DFT results

r2SCAN-L run on LiAgP2 (space group C2/m) finished: calculated smallest direct gap = 1.432 eV
PET-OMat-S (machine-learned potential) run on PdO2F (space group C2221) finished: bulk modulus = 40 GPa
vdW-DF2 run on Mg2Cd3SSe4 (space group R3m), +1.5% biaxial strain in the (0001) plane finished: energy relative to the unstrained cell = 2.901 meV/atom, mean in-plane stress, positive in tension = 1.110 GPa
r2SCAN run on CdAuSn (space group No. 216) finished: formation energy = -0.20 eV per atom